Calculated properties

According to r²SCAN, InGa4AlSb6 (space group #8) (-1.5% biaxial strain in the (001) plane) has a strain-induced change in total energy of 4.308 meV per atom and a ⟨σ∥⟩ (tension positive) of -1.535 GPa.
At the GGA-PBEsol level, In3P2As (space group #8) (-3% biaxial strain in the (001) plane, other dimensions held) shows a strain-induced change in total energy of 23.81 meV per atom and a ⟨σ∥⟩ (tension positive) of -5.116 GPa.
At the GGA-PBE level, SrCu2O2 (space group I41/amd) (+2% biaxial strain in the (001) plane) shows a strain-induced change in total energy of 2.051 meV per atom and a ⟨σ∥⟩ (tension positive) of 1.503 GPa.
According to SevenNet-0+D3(BJ) (machine-learned potential), RbGa3 (space group #119) (+1.2% biaxial strain in the (100) plane) has a strain-induced change in total energy of 1.012 meV per atom and a ⟨σ∥⟩ (tension positive) of 0.536 GPa.